First-principles data

* rhombohedral AlGaMg3O6 (space group No. 160): MACE-MPA-0 (machine-learned potential) (remark: without LO-TO splitting) ω_max(Γ) 648 cm^-1
* CsBa2F5 (space group I4/mmm): PBEsol (remark: without LO-TO splitting) ω_max(Γ) 335 cm^-1